When 1/6[11-2](111) slip in Cu (space group Fm-3m, #225) (slip on the plane next to an existing intrinsic fault, twin nucleation) is calculated with PBEsol on r2SCAN geometries (remark: not checked against measurements), the unstable stacking energy measured from the perfect lattice, with relaxation only perpendicular to the slip plane is 216 mJ/m² and the total fault energy after complete slip with respect to the perfect lattice (normal relaxation only) is 47.6 mJ/m². When glide by [0001] on the (10-10) slip plane of InP (space group P6_3mc, #186) (interplanar spacing 2.41 Å at the slip plane) is calculated with PBEsol on r2SCAN geometries (remark: not checked against measurements; the true top may lie between two points), the γ_usf with in-plane atomic positions held fixed and relaxation along the plane normal is 1355 mJ/m². When 1/2[1-10](111) slip in BAs (space group F-43m, #216) (shuffle plane, 2% in-plane biaxial compression) is calculated with PBEsol on r2SCAN geometries (remark: not checked against measurements), the unstable stacking energy, atoms relaxed laterally as well as along the fault normal is 2695 mJ/m². When 1/3[11-20](0001) slip in AlTi2N (space group P6_3/mmc, #194) (interplanar spacing 2.24 Å at the slip plane) is calculated with RPBE on r2SCAN geometries (remark: not checked against measurements), the unstable stacking energy, atoms relaxed laterally as well as along the fault normal is 844 mJ/m². When 1/3[1-100](0001) slip in InN (space group P6_3mc, #186) (glide set, ε_∥ = +2% (biaxial, in the slip plane, tension positive)) is calculated with LDA on r2SCAN geometries (remark: not checked against measurements), the γ_usf with in-plane atomic positions held fixed and relaxation along the plane normal is 1382 mJ/m² and the generalised stacking fault energy at complete slip, with relaxation restricted to the normal direction is 93.6 mJ/m². When 1/2[1-11](110) slip in WSi2 (space group I4/mmm, #139) (interlayer gap 2.34 Å at the cut, pre-stretched by 3% along the slip-plane normal, stress held constant and its work counted) is calculated with r2SCAN (remark: not checked against measurements), the unstable stacking energy, atoms relaxed laterally as well as along the fault normal is 1855 mJ/m² and the fractional slip displacement at the energy maximum, with lateral as well as normal relaxation is 0.25. We ran r2SCAN on 1/2[110](001) slip in HfN (space group Fm-3m, #225) (remark: not checked against measurements) and found that its γ_usf with in-plane atomic positions held fixed and relaxation along the plane normal is 2548 mJ/m², its fraction of the full slip at which the generalized stacking fault energy peaks, relaxed only along the normal is 0.5 and its ideal shear strength (atoms relaxed only normal to the slip plane) is 31.93 GPa. We ran PBEsol on r2SCAN geometries on 1/2[1-10](111) slip in ZnTe (space group F-43m, #216) (shuffle set) (remark: not checked against measurements) and found that its unstable stacking energy, atoms relaxed laterally as well as along the fault normal is 632 mJ/m².